Computed values

Compound; Space group; Functional; Shear modulus (VRH average) [GPa]; Young's modulus (Voigt–Reuss–Hill average) [GPa]; Maximum zone-centre vibrational frequency of the computational cell [cm⁻¹]; Excess enthalpy over a mechanical mixture of Fm-3m MgHfIr2 and Fm-3m InHfIr2 [meV/atom]; Poisson's ratio (Hill); Polycrystalline longitudinal sound velocity [km s⁻¹]
MgIn2Hf3Ir6; Immm, No. 71; PET-OMat-S (machine-learned potential); 89.29; 231.8; 306.7; 7.444; 0.298; 4.417